Simulation summary

Cs2Pb2Te3 (space group C2/c), (11-1) surface | r²SCAN+rVV10 | surface energy 0.2 J m⁻²